First-principles data

## ordered LaP0.2Sb0.8 [I4/mmm, #139]
HSE06 results
density of states N(E) averaged over approximately E_F ± 0.2 eV: 0.056 states/eV per atom